Calculated properties

We ran HSE06 on r²SCAN geometries on an O atom (bonded to 4 In at 2.09 to 2.33 Å) in amorphous phase of In-Ga-Zn-O with 10:1:1 cation stoichiometry (defect-free, quenched sample 5) (remark: such values missed their lab check; a learned potential made the glass) and found that its nuclear quadrupole coupling constant C_Q of ¹⁷O is -2.40 MHz. When an O atom (bonded to 3 In; 3.74 Å from the defect) at interstitial H (charge +1; as a hydroxyl; nearest metals Zn at 2.4 Å, In at 2.6 Å, In at 2.7 Å, In at 2.7 Å and Zn at 3.0 Å) in amorphous In-Zn oxide (In:Zn = 2:1) is calculated with r²SCAN (remark: such values missed their lab check; a learned potential made the glass; includes a lasting rearrangement of the glass), the nuclear quadrupole coupling constant C_Q of ¹⁷O is 5.05 MHz and the EFG asymmetry parameter η is 0.20. When an O atom (of a hydroxyl; neighbours Zn at 1.94 Å (which has 4 O), Zn at 2.03 Å (4 O), Zn at 2.26 Å (4 O); H at 0.983 Å; 0.98 Å from the defect) at interstitial H (charge +1; as a hydroxyl; nearest metals Zn at 2.2 Å, Zn at 2.4 Å, Zn at 2.4 Å, Zn at 2.7 Å and In at 2.7 Å) in indium zinc oxide (amorphous, 1 In per 5 Zn) is calculated with LAK on r²SCAN geometries (remark: such values missed their lab check; a learned potential made the glass; includes a lasting rearrangement of the glass; the sign means little, as η is near 1), the nuclear quadrupole coupling constant C_Q of ¹⁷O is -4.61 MHz and the EFG asymmetry parameter η is 0.99. We ran r²SCAN on an O atom (bonded to 1 In, 2 Ga and 1 Zn; 2.64 Å from the defect) at interstitial H (charge -1; as H on metal; nearest metals In at 1.8 Å, Ga at 1.9 Å, Ga at 2.3 Å, In at 2.6 Å and Ga at 3.7 Å) in amorphous phase of In-Ga-Zn-O with 3:2:1 cation stoichiometry (remark: such values missed their lab check; a learned potential made the glass; usually not the lowest form at this charge; includes a lasting rearrangement of the glass; the sign means little, as η is near 1) and found that its nuclear quadrupole coupling constant C_Q of ¹⁷O is -3.17 MHz and its EFG asymmetry parameter η is 0.98. We ran HSE06 on r²SCAN geometries on an O atom (bonded to 3 Ga; 3.24 Å from the defect) at an O vacancy holding two H (charge 0; as two H on metals; the missing O was bonded to 3 Ga; nearest metals Ga at 1.7 Å, Ga at 2.1 Å, Ga at 2.9 Å, Ga at 3.2 Å and Ga at 3.5 Å) in amorphous-phase Ga2O3 (remark: such values missed their lab check; a learned potential made the glass) and found that its nuclear quadrupole coupling constant C_Q of ¹⁷O is 5.68 MHz. We ran HSE06 on r²SCAN geometries on an O atom (bonded to 1 In and 2 Ga; 3.17 Å from the defect) at an O vacancy (charge +2; the missing O was bonded to 1 In and 2 Ga; nearest metals Ga at 2.1 Å, In at 2.1 Å, Ga at 2.2 Å, Ga at 2.6 Å and Ga at 3.4 Å) in indium gallium oxide (amorphous, 1 In per 2 Ga) (remark: such values missed their lab check; a learned potential made the glass) and found that its nuclear quadrupole coupling constant C_Q of ¹⁷O is 4.68 MHz. When an O atom (bonded to 4 In; 3.71 Å from the defect) at an O vacancy holding one H (charge -1; as H on metal; the missing O was bonded to 3 In; nearest metals In at 1.7 Å, In at 1.9 Å, In at 2.2 Å, In at 3.3 Å and In at 3.7 Å) in amorphous-phase In2O3 is calculated with HSE06 on r²SCAN geometries (remark: such values missed their lab check; a learned potential made the glass; the structure isn't a minimum in HSE06; it may ionize in a larger cell; metals trap two of the electrons, and in HSE06 such forms are almost never as stable as charge +1), the nuclear quadrupole coupling constant C_Q of ¹⁷O is 2.71 MHz. When an O atom (bonded to 1 Ga and 3 Zn; 2.45 Å from the defect) at an O vacancy holding one H (charge +1; as H on metal; the missing O was bonded to 1 Ga and 3 Zn; nearest metals Zn at 1.8 Å, Zn at 1.8 Å, Zn at 2.2 Å, Ga at 2.7 Å and Zn at 3.3 Å) in amorphous In-Ga-Zn oxide (In:Ga:Zn = 1:1:2) is calculated with r²SCAN (remark: such values missed their lab check; a learned potential made the glass), the nuclear quadrupole coupling constant C_Q of ¹⁷O is -1.90 MHz and the EFG asymmetry parameter η is 0.48. We ran LAK on r²SCAN geometries on an O atom (bonded to 3 Ga; 2.61 Å from the defect) at an O vacancy (charge +2; the missing O was bonded to 2 Ga and 1 Zn; nearest metals Ga at 2.1 Å, Ga at 2.5 Å, Zn at 2.6 Å, Ga at 2.9 Å and Ga at 3.3 Å) in gallium zinc oxide (amorphous, 5 Ga per 1 Zn) (remark: such values missed their lab check; a learned potential made the glass; includes a lasting rearrangement of the glass) and found that its nuclear quadrupole coupling constant C_Q of ¹⁷O is -4.30 MHz. We ran LAK on r²SCAN geometries on an O atom (bonded to 1 In and 2 Zn; to 1 In and 3 Zn without the defect; 3.42 Å from the defect) at an O vacancy with one H 2.4 Å away (charge -1; as H on metal; the missing O was bonded to 2 In, 1 Ga and 1 Zn; the metals nearest to the vacant site are In at 1.7 Å, Ga at 1.9 Å, Zn at 2.3 Å, In at 2.6 Å and Zn at 3.4 Å) in amorphous phase of In-Ga-Zn-O with 1:3:6 cation stoichiometry (remark: such values missed their lab check; a learned potential made the glass; it may ionize in a larger cell; metals trap two of the electrons, and in HSE06 such forms are almost never as stable as charge +1) and found that its nuclear quadrupole coupling constant C_Q of ¹⁷O is 4.26 MHz. When an O atom (bonded to 1 In and 3 Zn at 1.90 to 2.44 Å) in indium zinc oxide (amorphous, 1 In per 3 Zn) (defect-free, quenched sample 7) is calculated with HSE06 on r²SCAN geometries (remark: such values missed their lab check; a learned potential made the glass), the nuclear quadrupole coupling constant C_Q of ¹⁷O is 3.46 MHz. We ran LAK on r²SCAN geometries on an O atom (bonded to 2 In and 2 Ga; 2.89 Å from the defect) at interstitial H (charge +1; as a hydroxyl; nearest metals Ga at 2.4 Å, Ga at 2.5 Å, Ga at 2.9 Å, Ga at 2.9 Å and In at 3.4 Å) in amorphous In-Ga-Zn oxide (In:Ga:Zn = 2:3:1) (remark: such values missed their lab check; a learned potential made the glass; the sign means little, as η is near 1) and found that its nuclear quadrupole coupling constant C_Q of ¹⁷O is 3.05 MHz. We ran HSE06 on r²SCAN geometries on an O atom (bonded to 2 In and 2 Zn; 2.98 Å from the defect) at an O vacancy holding one H (charge +1; as H on metal; the missing O was bonded to 1 In and 2 Zn; nearest metals Zn at 1.9 Å, Zn at 2.0 Å, In at 2.3 Å, Zn at 2.8 Å and Zn at 3.1 Å) in amorphous In-Ga-Zn oxide (In:Ga:Zn = 5:1:6) (remark: such values missed their lab check; a learned potential made the glass; includes a lasting rearrangement of the glass) and found that its nuclear quadrupole coupling constant C_Q of ¹⁷O is 2.63 MHz. We ran r²SCAN on an O atom (bonded to 1 Ga and 3 Zn; 3.72 Å from the defect) at interstitial H (charge +1; as a hydroxyl; nearest metals Ga at 2.4 Å, Ga at 2.4 Å, Ga at 2.6 Å, Ga at 2.9 Å and Ga at 2.9 Å) in gallium zinc oxide (amorphous, 2 Ga per 1 Zn) (remark: such values missed their lab check; a learned potential made the glass; includes a lasting rearrangement of the glass) and found that its nuclear quadrupole coupling constant C_Q of ¹⁷O is -1.73 MHz and its EFG asymmetry parameter η is 0.40. We ran r²SCAN on an O atom (bonded to 4 In; 3.64 Å from the defect) at an O vacancy holding one H (charge +1; as H on metal; the missing O was bonded to 4 In; nearest metals In at 2.1 Å, In at 2.3 Å, In at 2.3 Å, In at 2.5 Å and In at 3.1 Å) in amorphous phase of In-Ga-Zn-O with 3:1:1 cation stoichiometry (remark: such values missed their lab check; a learned potential made the glass) and found that its nuclear quadrupole coupling constant C_Q of ¹⁷O is -1.59 MHz and its EFG asymmetry parameter η is 0.38. When an O atom (bonded to 2 Ga and 1 Zn; 2.81 Å from the defect) at an O vacancy (charge +2; the missing O was bonded to 1 Ga and 3 Zn; nearest metals Zn at 2.5 Å, Zn at 2.7 Å, Zn at 2.8 Å, Zn at 2.9 Å and Ga at 3.0 Å) in gallium zinc oxide (amorphous, 1 Ga per 2 Zn) is calculated with HSE06 on r²SCAN geometries (remark: such values missed their lab check; a learned potential made the glass; includes a lasting rearrangement of the glass; the sign means little, as η is near 1), the nuclear quadrupole coupling constant C_Q of ¹⁷O is 4.92 MHz.